{"formula": "RuH(PF₃)₃⁻ + H dissociation channel of electron attachment to an isolated RuH₂(PF₃)₃ molecule", "xc": "r2SCAN-D4//ωB97X-D3(BJ)", "remark": "not checked against measurements", "thermochemical reaction threshold ΔE(0 K) [eV]": 0.15}
{"formula": "interfacial C in the Ir(111)/bcc-Ta(110) coincidence-lattice supercell", "case": "most stable site, solute coverage 1 per 0.77 nm², surface-cell ratio 6:5, rotation angle 19.5°, Ta strain 0.8% and -1.3%", "xc": "r2SCAN meta-GGA", "remark": "an idealized interface, with no sites tried inside the Ta", "solute-to-nearest-Ta distance for the C solute [Å]": 2.05, "solute-to-nearest-Ir distance for the C solute [Å]": 2.32, "Bader partial charge of the C impurity atom [e]": -1.77, "Voronoi volume of the C solute [Å³]": 10.2}
{"formula": "OH-terminated m-HfO₂(1̄11) (terminal OH: 2.3 nm⁻², bridging OH: 2.3 nm⁻²)", "case": "Ta atom (bonded to 5 Cl, and to O of the surface) of intact adsorbed TaCl5, adsorbed at an areal density of 0.76/nm²", "xc": "r2SCAN ΔSCF on r2SCAN+rVV10 geometries", "remark": "its lab check passed, but had no case like this; its calibration, in a metal, may not carry over; a bond of the surface opens; less sure, as electrons probably drifted into a level that the hole pulls down; less sure for a transition metal in a compound", "Ta 4f7/2 core-electron binding energy (CEBE) from the adsorbate-free substrate's vacuum level on a scale anchored to one measured line [eV]": 31.95}
{"formula": "NH₂/Ru(0001) with 2.5 acac nm⁻² preadsorbed", "case": "1.59 nm² cell, acac: acetylacetonate", "xc": "rev-vdW-DF2", "remark": "this method missed its lab check on clean surfaces", "ΔE_f [NH₃(g)/H₂(g) reference] [eV]": -0.71}
{"formula": "NbSi₂ film grown by thermal ALD from sequential Nb(CH₃O)₅ and SiH₃N(CH₃)₂ exposures, in that order, on Si-terminated NbSi₂(101̄2)", "case": "doses: 10 Pa for 2 s then 100 Pa for 10 s, with 5 s purges", "xc": "a mean-field microkinetic model on RPBE//rev-vdW-DF2 (worse than guessing on published processes)", "remark": "this model missed its lab check; growth from the precursor alone may be false; the model has no sink for the precursor's carbon, so any that stays limits growth; saturation is unsure, as dense layers rebuild the surface; no growth of NbSi2, with solid Nb6C5 favoured; that may be false, as this functional puts deposition too far uphill; not yet steady", "net growth per cycle of niobium at a deposition temperature of 100 °C [atoms/nm²]": 0.00, "net growth per cycle of silicon at a deposition temperature of 100 °C [atoms/nm²]": 0.0060}
{"formula": "a-In-Zn-O (cation ratio In:Zn = 5:1)", "case": "O atom (bonded to 3 In and 1 Zn; 2.65 Å from the defect) at interstitial H (charge -1; as H on metal; nearest metals In at 1.9 Å, In at 1.9 Å, Zn at 2.8 Å, Zn at 2.9 Å and In at 3.1 Å)", "xc": "HSE06 on r2SCAN geometries", "remark": "such values missed their lab check; a learned potential made the glass; usually not the lowest form at this charge; includes a lasting rearrangement of the glass", "¹⁷O QCC (C_Q) [MHz]": -2.10}
{"formula": "dissociation of SO₂Cl₂ into SOCl₂ and O in the gas phase", "xc": "ωB97M-V//ωB97X-D3(BJ)", "remark": "not checked against measurements", "BDE at 0 K [eV]": 3.96}
{"formula": "Tl₂Hg₂Ba", "sg": "No. 136", "case": "relaxed using the r2SCAN functional", "xc": "HSE06 + Boltzmann transport with a constant mean free path", "remark": "the same calculation in r2SCAN missed its lab check; the mean Hall coefficient's sign depends on the scattering that is assumed", "weak-field ordinary Hall coefficient at 295 K with the magnetic field along the a axis [×10⁻¹⁰ m³/C]": -6.18, "ordinary part of the weak-field Hall coefficient at 295 K for H//c (R_H < 0 if electron-like) [×10⁻¹⁰ m³/C]": 9.44, "ordinary R_H at 295 K (low-field limit, directional average, negative if electron-like) [×10⁻¹⁰ m³/C]": -0.970}
{"formula": "amorphous Ga-Zn oxide (Ga:Zn = 2:1)", "case": "Ga atom (with a share of the trapped electrons; neighbours O at 1.88, 1.89 and 1.90 Å; nearest metal Ga at 2.42 Å; 3.06 Å from the defect) at an O vacancy holding one H (charge -1; as H on metal; the missing O was bonded to 3 Ga; nearest metals Ga at 1.8 Å, Ga at 2.4 Å, Ga at 2.5 Å, Ga at 2.6 Å and Zn at 3.0 Å)", "xc": "r2SCAN ΔSCF", "remark": "not checked against measurements; a learned potential made the glass; metals trap two of the electrons, and in HSE06 such forms are almost never as stable as charge +1; without the cell's charged background, about 0.2 eV higher per unit of positive charge", "Ga 2p BE shift vs. mean Ga BE of the defect-free film [eV]": -0.46}
{"formula": "B1 MgO", "case": "interstitial Al (Alᵢ), charge state +3, free-carrier scattering neglected, defect concentration 1 × 10²⁰ cm⁻³", "xc": "HSE06 (partly with r2SCAN force constants) + T-matrix and Boltzmann transport", "remark": "the same calculation in r2SCAN missed its lab check on dopants that give free carriers; the defect's scattering is probably a little low", "κ_L (300 K, massless defect, IFC perturbation only) [W/m-K]": 31.8}
{"formula": "electron-attachment-induced dissociation of gaseous SrF into F⁻ and a neutral strontium atom", "xc": "PBE0-D3(BJ)//ωB97X-D3(BJ)", "remark": "not checked against measurements", "thermochemical reaction threshold ΔE(0 K) [eV]": 2.31}
{"formula": "a free-standing (101) film of 6 cation layers cut from tetragonal (P42/nmc) HfO2", "case": "indexed on a 3.6 × 3.6 × 5.2 Å cell, bare, doped with 1 Ba for Hf and 1 O vacancy per 45 Å² cell, dopants in the middle layers", "xc": "r2SCAN+rVV10", "remark": "not checked against measurements; includes the doped film's leaving its phase", "mean effective coordination number (ECoN) of Ba": 8.0, "mean barium bond length ⟨d⟩ [Å]": 2.580, "average Bader charge of Ba [e]": 1.54, "minimum distance between Ba and the oxygen vacancy [Å]": 4.13, "mean bond-vector change far from the dopant atoms [Å]": 0.54}
{"formula": "aqueous oxidation of the Si-C bond of Si(OH)3-CH2SiH3 (a cluster model of SiC or SiCO) by H2SO5", "case": "3 extra explicit H2O, preassociated etchant at 1 mol/L, multistep oxidation", "xc": "ωB97M-V/SMD//B3LYP-D4", "remark": "this method missed its lab check", "E_elec(RC) rel. to isolated reactants [kJ mol⁻¹]": -48.6, "electronic energy ΔE of transition state 1 (2 hydrogen transfers and Si–O bond formation) referenced to the free reactants [kJ mol⁻¹]": 12.6, "electronic energy change on forming the intermediate adduct from the isolated reactants [kJ mol⁻¹]": -0.4, "electronic energy change from the isolated reactants to the product complex [kJ mol⁻¹]": -370.8}
{"formula": "α-quartz GeO₂", "sg": "No. 152", "case": "interstitial Cu (Cuᵢ), chemical potentials referenced to the elemental phases", "xc": "r2SCAN with HSE06 band edges", "remark": "a lower state may be missing; not checked against measurements", "midgap formation energy [eV]": 0.47, "most stable charge state with the Fermi level at midgap [e]": 1}
{"formula": "gaseous Ni(PF3)3", "case": "name: tris(trifluorophosphine)nickel", "xc": "r2SCAN-D4//ωB97X-D3(BJ)", "remark": "not checked against measurements; the double hybrid and the other functionals disagree", "ionization energy without geometry relaxation [eV]": 9.00, "AIE [eV]": 8.23}
{"formula": "amorphous InGaZnO4", "case": "Ga atom (bonded to 4 O; 3.48 Å from the defect) at an O vacancy (charge 0; the missing O was bonded to 3 In and 1 Ga; nearest metals In at 1.7 Å, In at 2.2 Å, Ga at 2.2 Å, In at 2.3 Å and Ga at 3.5 Å)", "xc": "LAK on r2SCAN geometries", "remark": "such values missed their lab check; a learned potential made the glass; it may ionize in a larger cell", "quadrupole interaction constant C_Q of the ⁷¹Ga nucleus [MHz]": 23.5}